Simulation summary

We ran PET-OMat-S (machine-learned potential) on Zn$_3$Ga$_3$Sb$_2$AsS$_3$ (Cm) and found that its Voigt–Reuss–Hill shear modulus is 31.21 GPa, its isotropic Young's modulus in the Voigt–Reuss–Hill (VRH) scheme is 78.32 GPa, its maximum zone-centre phonon frequency ω$_{max}$ of the modelled cell is 294.1 cm⁻¹, its formation energy referenced to the R3m phases of ZnGaAsS and ZnGaSbS is 2.314 meV/atom, its Poisson's ratio (Voigt–Reuss–Hill average) is 0.255 and its longitudinal acoustic velocity (polycrystalline average) is 4.502 km s⁻¹. We ran BEEF-vdW on KGeSb (P3m1) and found that its Voigt–Reuss–Hill shear modulus is 14.69 GPa, its isotropic Young's modulus in the Voigt–Reuss–Hill (VRH) scheme is 36.60 GPa, its elastic stiffness c11 is 53.14 GPa, its elastic stiffness c12 is 12.61 GPa, its elastic stiffness c13 is 13.77 GPa and its elastic stiffness c33 is 33.77 GPa. When Tl$_3$TeCl (C2/m) is calculated with rVV10, the Voigt–Reuss–Hill shear modulus is 3.32 GPa, the isotropic Young's modulus in the Voigt–Reuss–Hill (VRH) scheme is 9.46 GPa and the Poisson's ratio (Voigt–Reuss–Hill average) is 0.423. When WCu$_2$Al (P4mm) is calculated with EAM (force field), the Voigt–Reuss–Hill shear modulus is 41.11 GPa, the isotropic Young's modulus in the Voigt–Reuss–Hill (VRH) scheme is 109.7 GPa, the elastic stiffness c11 is 155.0 GPa, the elastic stiffness c12 is 81.17 GPa, the elastic stiffness c13 is 95.62 GPa and the elastic stiffness c33 is 138.8 GPa. When Cd$_2$SiGeP$_4$ (I$\bar{4}$) is calculated with PET-OMAD-S (machine-learned potential), the Voigt–Reuss–Hill shear modulus is 35.58 GPa, the isotropic Young's modulus in the Voigt–Reuss–Hill (VRH) scheme is 92.37 GPa, the maximum zone-centre phonon frequency ω$_{max}$ of the modelled cell is 454.3 cm⁻¹, the formation energy referenced to the I$\bar{4}$2d phases of CdGeP$_2$ and CdSiP$_2$ is 0.581 meV/atom, the Poisson's ratio (Voigt–Reuss–Hill average) is 0.298 and the longitudinal acoustic velocity (polycrystalline average) is 5.341 km s⁻¹. We ran PET-OMAD-S (machine-learned potential) on IrCuZn$_4$ (P4/mmm) and found that its Voigt–Reuss–Hill shear modulus is 22.39 GPa, its isotropic Young's modulus in the Voigt–Reuss–Hill (VRH) scheme is 62.66 GPa, its elastic stiffness c11 is 141.8 GPa, its elastic stiffness c12 is 80.25 GPa, its elastic stiffness c13 is 88.87 GPa and its elastic stiffness c33 is 134.4 GPa. When Hf$_3$Zn$_2$Ga (P$\bar{3}$m1) is calculated with PET-OMat-S (machine-learned potential), the Voigt–Reuss–Hill shear modulus is 20.82 GPa, the isotropic Young's modulus in the Voigt–Reuss–Hill (VRH) scheme is 58.78 GPa, the elastic stiffness c11 is 172.2 GPa, the elastic stiffness c12 is 91.27 GPa, the elastic stiffness c13 is 70.29 GPa and the elastic stiffness c33 is 191.9 GPa. When ZnHg$_3$S$_3$Se (R3m) is calculated with PET-OMAD-S (machine-learned potential), the Voigt–Reuss–Hill shear modulus is 16.44 GPa, the isotropic Young's modulus in the Voigt–Reuss–Hill (VRH) scheme is 45.07 GPa, the elastic stiffness c11 is 80.33 GPa, the elastic stiffness c12 is 43.13 GPa, the elastic stiffness c13 is 43.85 GPa and the elastic stiffness c33 is 104.3 GPa.